C₁₈H₃₄Ge₄S₂ [P-1]; r²SCAN+rVV10 shifted to the HSE06 gap; lowest photon energy with direct absorption coefficient α_dir ≥ 1 μm⁻¹: 3.25 eV; theoretical optical absorption onset relative to E_g: 0.08 eV; lowest photon energy with direct absorption coefficient α_dir ≥ 10 μm⁻¹: 3.25 eV; α_direct at λ = 589 nm: 0.00 per μm; maximum theoretical PV efficiency for a 0.5-micrometer-thick absorber (direct absorption only): 2.0 %
BaSr₂Sb₂ [P-3m1]; r²SCAN+rVV10; electron effective mass m_n* (density of states): 1.4 m0; conduction-band effective DOS at 300 K: 4.1e+19 cm^-3; energy of the next conduction band above the lowest one: 1.01 eV; effective mass of holes: 0.86 m0; density of states effective mass of holes: 1.5 m0; effective DOS N_v (T = 300 K): 4.6e+19 cm^-3